Calculated properties

| compound | symmetry | case | theory | bond length r(N–Ge) in the defect centre [Å] |
|---|---|---|---|---|
| bixbyite diindium trioxide | Ia3̄ | nitrogen–germanium complex (NO–GeIn), defect charge 0, C1 point symmetry | RPBE at r²SCAN's lattice | 1.921 |